Calculated properties

* Zr3Au2Al in Fd-3m, Ti substituting for Zr, 1 in 12: r2SCAN ΔE_sub 0.39 eV
* Zn2Sn2As3Sb in No. 5, substitutional mercury on the zinc site (HgZn), 1 in 8: r2SCAN ΔE_sub 0.85 eV